formula	space group	theory	result
YMgPdPt	F-43m	r²SCAN	Y 4d orbital occupancy per atom 2.2; barycentre of the filled part of the Y 4d band referenced to the Fermi energy -3.03 eV; Pd 4d orbital occupancy per atom 9.4; barycentre of the filled part of the Pd 4d band referenced to the Fermi energy -3.21 eV; Pt 5d orbital occupancy per atom 9.2; barycentre of the filled part of the Pt 5d band referenced to the Fermi energy -3.40 eV
CeN2NpTe	I4mm, no. 107	r²SCAN	average electron effective mass 39.00 m0